cubic silicon (Fd-3m, No. 227), B substituting for Si at an undissociated screw dislocation, Burgers vector 1/2⟨110⟩, line along ⟨110⟩, core structure: glide set, reconstructed with a double period, one defect per 15.4 Å of line / HSE06 on r2SCAN geometries (remark: the same calculation in r2SCAN missed its lab check) / dislocation binding energy for a Fermi level 0.22 eV above the valence band maximum, positive if attractive: 0.07 eV / dislocation binding energy for a Fermi level 0.95 eV above the valence band maximum, positive if attractive: 0.07 eV